DFT results

| formula | space group | functional | remark | result |
|---|---|---|---|---|
| YTa₃N₆ | P2₁/m | HSE06 with spin-orbit coupling | - | excess of the least direct gap over the band gap by HSE06 with spin-orbit coupling 0.00 eV; narrowing of HSE06's band gap by spin-orbit coupling 0.00 eV |
| Mn₅Co₃ | Cmmm | r2SCAN | 47% if the elements aren't told apart | share of the equilibrium shape on its main form of face 30 % |